Li3ZnCO7P (P2_1, no. 4); r2SCAN shifted to the HSE06 gap; refractive index along the b axis at 589 nm 1.57; refractive index at 589 nm at 43° to the c axis 1.63; refractive index at 589 nm for light polarized at 44° to a 1.64
Re2SbO6 (C2/c, no. 15); r2SCAN; absorption cross section per particle volume (C_abs/V) for a small sphere immersed in water, 400 to 700 nm 15 μm²/μm³; absorption cross section per particle volume (C_abs/V) for a small sphere immersed in water, 700 to 1350 nm 13 μm²/μm³
RbBaAsS4 (P21/m); r2SCAN+rVV10 shifted to the HSE06 gap; refractive index at 589 nm at 47° to the c axis 2.13; refractive index at 589 nm for light polarized at 28° to a 2.18; refractive index along the b axis at 589 nm 2.19
SnTiSc2C (P4/mmm, no. 123); r2SCAN; G 85.5 GPa; elastic modulus (E) 206 GPa; ν 0.20; ρ 5.11 g/cc; bulk modulus (K) 115 GPa; A^U 0.09
Co3NiBaO8 (R-3m, no. 166); r2SCAN+U; n-type DOS effective mass 3.1 m₀; electron effective density of states (Nc) at 300 K 1.4e+20 per cm³; gap to the next-higher conduction band in the same spin channel 0.48 eV; energy separation to the opposite-spin conduction band minimum 0.97 eV; hole effective mass 0.68 m₀; effective hole mass for density of states calculations 1.0 m₀
Pd2Sr3P4 (C2/m, no. 12); r2SCAN; L* value 66; a* 1; CIELAB b* -3; C*ab 3
Ca2Cu9Zn3 (C222); r2SCAN; imaginary dielectric function ε2 (interband only) at 0.5 eV 72; imaginary dielectric function ε2 (interband only) at 0.75 eV 60; imaginary dielectric function ε2 (interband only) at 1 eV 45; imaginary dielectric function ε2 (interband only) at 1.25 eV 31; imaginary dielectric function ε2 (interband only) at 1.5 eV 27; imaginary dielectric function ε2 (interband only) at 2 eV 10
Sn3Zn4CdSr2 (P-4m2, no. 115), Sn-119 Mossbauer data; r2SCAN; mean isomer shift δ with respect to CaSnO3 or SnO2 1.86 mm/s
CuSnO(AsO4) (C2/c); r2SCAN; real part of the relative permittivity at 633 nm 3.4; dielectric loss factor ε″ at 633 nm wavelength 1.1
Sc3ZrRu2 (P4/mmm); r2SCAN; magnitude of CQ(Ru) 30.3 MHz; highest Ru NQR frequency 9.08 MHz
VLiCs2O4 (Cmc2_1, no. 36); r2SCAN; magnitude of CQ(V) 3.31 MHz; highest V NQR frequency 0.709 MHz
AgBi2SbO6 (R3); r2SCAN; Ag 4d orbital occupancy per atom 9.9; VBM-referenced center of mass of the occupied Ag 4d partial DOS -1.61 eV; Bi 6s orbital occupancy per atom 1.8; VBM-referenced center of mass of the occupied Bi 6s partial DOS -8.69 eV; Bi 6p orbital occupancy per atom 1.3; VBM-referenced center of mass of the occupied Bi 6p partial DOS -4.02 eV
SrTl2NaBr5 (Cmc2_1, no. 36); r2SCAN+rVV10; average volume per atom 33 Å3/atom
PtIr3La6 (P2_1/m, no. 11); r2SCAN; Pt 5d orbital occupancy per atom 9.0; normalized first moment of the occupied Pt 5d projected density of states about EF -3.22 eV
PdSbO4 (I4_1md, no. 109); r2SCAN; T_ord (mean field) 448 K; θCW 448 K
In6NiMgBa2 (R-3m, no. 166); r2SCAN; calculated electronic band gap 0.0 eV